Calculated properties

* the 180° domain wall on (11-20) in wurtzite AlN, the armchair inversion boundary, at +1% biaxial strain across the polar axis: HSE06 on r²SCAN+rVV10 geometries (remark: not checked against measurements; small changes of the gap are unreliable) computed VBM–CBM gap (of a single domain, on the supercell's k-mesh) 5.4 eV, computed VBM–CBM gap (with the walls, on the supercell's k-mesh) 5.3 eV, valence band edge relative to the single-domain value 0.10 eV, CBO relative to a single domain -0.03 eV
* pristine monoclinic HfO₂(1̄11), C atom (bonded to 2 C and N) of intact adsorbed aniline, coverage 0.76 × 10¹⁴ cm⁻²: r²SCAN ΔSCF on r²SCAN+rVV10 geometries (remark: its lab check passed, but had no case like this) C 1s core ionization energy (relative to the vacuum level of the surface with no adsorbate, calibrated using one experimental peak) 291.30 eV